Computed values

Compound & Symmetry & Case & Method & Remark & Calculated bandgap energy [eV] & measured \\
\hline
RhPd(11$\bar{2}$0) surface & #156 & 5.4-Å-thick slab & optB88-vdW & - & 0.0 & - \\
MgAuAg3 & Cmcm & (001) surface, 8.1 Å film & MS-PBEl & - & 0.0 & - \\
SrPdSb & - & (11-20) film, about 9 Å thick (on the ordered crystal's own axes), with P for the outermost Sb & PBEsol+DMFT & - & 0.0 & - \\
ZrPtSe4 & C2/m & sheet, 1 layer & HSEsol & - & 1.2 & - \\
Y$_2$ScAu$_2$(101) surface & #127 & 11.8-Å-thick slab & HSE12 & - & 0.0 & - \\
NiAgAl$_3$(11$\bar{2}$0) surface & #160 & 8.5-Å-thick slab & DFT-LDA & - & 0.0 & - \\
WNi$_2$Cu(110) surface & #123 & 7.5-Å-thick slab & GGA-PBEsol & - & 0.0 & - \\
Zr$_2$RuGe$_2$(100) surface & #127 & 6.4-Å-thick slab & HSE06 hybrid DFT & - & 0.0 & - \\
MgYbGa$_4$(11$\bar{2}$0) surface & #187 & 6.5-Å-thick slab & HSE06 hybrid DFT & - & 0.0 & - \\
Y$_3$GaSe$_2$ & #71 & - & HSE06 hybrid DFT & - & 0.0 & - \\
Mn$_3$Zn$_2$Ga$_2$(100) surface & #12 & 9.0-Å-thick slab & r2SCAN meta-GGA & - & 0.0 & - \\
SnO & P212121 & (010) surface, 10.9 Å film & HSE06 hybrid DFT & - & 1.9 & bulk SnO (P4/nmm): band gap 0.7 eV \\
MnFe$_2$Al$_3$ & #123 & - & PBEsol+SOC & - & 0.0 & - \\
Ba$_2$Zn$_2$PSbO & #1 & - & GGA-PBEsol & doubtful: it relaxed to a cell whose proportions differ from the given one's by over 8% & 0.3 & - \\
RhBr$_3$ & #12 & - & TASK & - & 1.6 & - \\
MgAg$_3$ZnGa(100) surface & #11 & 22.2-Å-thick slab & GGA-PBEsol & - & 0.0 & - \\